Computed values

## GeTa3(PO4)6 [No. 146]
r2SCAN meta-GGA results
electron mass m* in the basal (ab) plane: 3.4 m₀
electron effective mass m_e* along the c direction: 3.2 m₀